crystal & theory & rigid work of separation [J/m2] & interlayer spacing at the contact [Å] & contact work function [eV] & vacuum level with the sheet relative to that without it [eV] \\
\hline
graphite/1L-α-In$_2$Se$_3$ (tetrahedral In down) & r2SCAN+rVV10 & 0.272 & 3.458 & 4.280 & 1.576 \\